We ran PBEsol on Ga3Al2P4Sb [R3m] and found that its bulk elastic modulus is 74 GPa. When NaLi7 [Im-3m] is calculated with WC, the bulk elastic modulus is 12 GPa. We ran PET-OMat-S (machine-learned potential) on Mn2Hf3S8 [C2/m] and found that its bulk elastic modulus is 56 GPa. We ran r2SCAN on Mg2Cd2HgSeTe4 [Cm] and found that its bulk elastic modulus is 40 GPa. We ran PBEsol on TaNb3Ru12 [Im-3m] and found that its bulk elastic modulus is 298 GPa. We ran PET-MAD-S 1.6 (machine-learned potential) on BeCd3Se4 [P-43m] and found that its bulk elastic modulus is 54 GPa. We ran PBEsol on BaAg2Sb2 [P4/nmm] and found that its bulk elastic modulus is 61 GPa. We ran SevenNet-0 (machine-learned potential) on MgCu2Zn3O6 [P31m] and found that its bulk elastic modulus is 128 GPa. When Ni7Zn3 [C2/m] is calculated with SevenNet-0 (machine-learned potential), the bulk elastic modulus is 191 GPa. When CdHg5Te6 [P31m] is calculated with r2SCAN, the bulk elastic modulus is 40 GPa. We ran rVV10 on Zr3S2Se4 [P3m1] and found that its bulk elastic modulus is 37 GPa. When Ba2Sc2Cu2Te3Se3 [Cm] is calculated with MACE-MPA-0 (machine-learned potential), the bulk elastic modulus is 38 GPa. We ran MACE-MPA-0 (machine-learned potential) on Rh3Cu2Ag2 [Cmcm] and found that its bulk elastic modulus is 129 GPa. We ran SevenNet-l3i5 (machine-learned potential) on KNaTl2O2 [Cm] and found that its bulk elastic modulus is 19 GPa. We ran PET-OMat-S (machine-learned potential) on RuW3Ni2Cu2Al8 [Fmmm] and found that its bulk elastic modulus is 153 GPa. We ran PBEsol on Mg4Ag2InGaS8 [Amm2] and found that its bulk elastic modulus is 62 GPa. When Cs2K2TeSe [Imma] is calculated with PET-OMat-S (machine-learned potential), the bulk elastic modulus is 12 GPa. When Mo3Ru5 [P-6m2] is calculated with PET-MAD-S 1.6 (machine-learned potential), the bulk elastic modulus is 226 GPa. We ran r2SCAN on Y2GaSn2 [C2/m] and found that its bulk elastic modulus is 67 GPa. We ran PET-MAD-S 1.6 (machine-learned potential) on Ag3Cu2Al3 [R3m] and found that its bulk elastic modulus is 98 GPa. When YAl [Pm-3m] is calculated with vdW-DF-cx, the bulk elastic modulus is 66 GPa. When Na2CuCl3 [I4/mmm] is calculated with MACE-MPA-0 (machine-learned potential), the bulk elastic modulus is 25 GPa. When BaSrTl2I6 [R3] is calculated with PBEsol, the bulk elastic modulus is 15 GPa. When Pd3Cu2 [P4/mmm] is calculated with SevenNet-0 (machine-learned potential), the bulk elastic modulus is 159 GPa.